Formula, Space group, Case, Method, Calculated smallest direct gap [eV]
Ba2O3, I41md, -, HSE06@PBE, 4.996
Sn4Se5S3, "Cm, #8", +3% uniaxial strain along [001], HSE06@PBE, 1.472
LiBeSb, "P6_3mc, #186", -, HSE03, 1.599
pucherite (bismuth vanadate), -, -, HSE06, 3.814
W3MoS6Te2, "Pm, #6", -, PBE0@PBE, 2.510
SnGe5Te6, "Pm, #6", -, HSE06@PBE, 0.440
Ga3PAs2, "I-4m2, #119", -, HSE06, 1.848
K2TeCl3I3, "R3m, #160", -, LDA, 1.842